Simulation summary

delta-HfN, Bi_Hf defect, 1 in 16 by MACE-MPA-0 (machine-learned potential) → energy of substitution 7.88 eV
WSSe (R3m), sheet, 3 layers by DFT (LDA) (remark: doubtful) → average electron effective mass 0.66 m_e
Ge3Si3N8 (Pm), Ga substituting for Si (site 2 of 3), 1 in 6 by DFT-PBEsol → energy of substitution 3.38 eV
orthorhombic MgZn₃O₄ (Amm2, #38) by DFT (LDA) → average volume per atom 12.0 Å³/atom
orthorhombic NiGe, (001)-oriented surface, 5.7 Å film by DFT-r2SCAN → density of states within about 0.2 eV of the Fermi energy 0.514 states/eV per atom
wurtzite AlP, (101̄0)-oriented surface, 6.7 Å film by DFT-PBEsol → surface energy 0.86 J/m2
Cu₂WS₄, As_S defect in a sheet, 25% As by MS2 → total magnetic moment per cell 1 μB, maximum spin magnetic moment on a single atom 0.162 μB
rhombohedral In₂O₃, (0001)-oriented surface, 9.8 Å film by DFT-PBE → calculated band gap E_g 1.36 eV; vs observed: bulk In2O3 (corundum (α), R-3c): optical gap = 3.7 eV
monoclinic Mg₆O₅S (P2/m, #10), neutral Va_Mg defect (site 2 of 4), 24-atom cell by DFT-PBEsol → average nearest-neighbor outward relaxation at the defect site 0.051 Å, greatest distance moved by any host atom 0.468 Å
trigonal WMoTe₄ (P3̄m1, #164), Bi_Te defect (site 3 of 4), 1 in 24 by rVV10 → lattice parameter a 3.595 Å, unit-cell edge length c 28.52 Å, mean dopant–neighbour distance over the 3 closest atoms 2.914 Å, relative change in volume per atom -0.033 %
orthorhombic Ta₂O₅ (Cmmm, #65), (010)-oriented surface, 13.1 Å film by DFT-PBEsol → calculated band gap E_g 0.89 eV; vs observed: Ta2O5 (phase not stated): band gap = 4.0 eV (n-type)
In2Si2O7 (C2/m) by PBE+D3(BJ) (remark: doubtful: it includes the strain energy of another functional's geometry) → E_form -2.24 eV per atom
ThCr2Si2-type SrCo₂P₂ (I4/mmm, #139), (101)-oriented surface, 10.6 Å film by DFT-PBEsol → vacuum work function 4.44 eV
trigonal MoGeC₂ (P3m1, #156), (112̄0)-oriented surface, 6.4 Å film by PET-OMat-S (machine-learned potential) → surface energy 1.71 J/m2
tetragonal MgFe₂O₄ (I4₁/amd, #141) by vdW-DF-cx → maximum spin magnetic moment on a single atom 3.680 μB; vs observed: MgFe2O4 (spinel, Fd-3m): ordered moment = 2.48 μB (for Fe, Fe3+ on octahedral B site, 14 mol% Mg on A sites, neutron diffraction)
tetragonal In₃SbP₂ (I4̄m2, #119) by PET-OMat-S (machine-learned potential) → C44 31.32 GPa, highest Gamma-point phonon wavenumber of the calculated cell 282.1 cm^-1, Poisson's ratio (Voigt–Reuss–Hill average) 0.287, calculated Vickers hardness (empirical relation) 3.622 GPa, longitudinal wave speed c_L in a polycrystal 4.034 km s⁻¹, polycrystalline transverse sound velocity 2.204 km s⁻¹